Simulation summary

crystal & case & method & remark & shortest bond from adsorbate N to surface Ge [Å] & largest change in Ta-N bond length on adsorption [Å] & largest change in C-N bond length on adsorption [Å] & largest change in C-H bond length on adsorption [Å] \\
\hline
Ta(NMe2)5 adsorbed on bare Ge(100), with buckled dimers (p(2×2)) & coverage 0.78 per nm², intact & r²SCAN+rVV10 & partly dissociated, with a bond stretched by over 18%; at best metastable, as a reacted form is lower in r2SCAN+rVV10 & 2.07 & 0.401 & 0.038 & -0.014 \\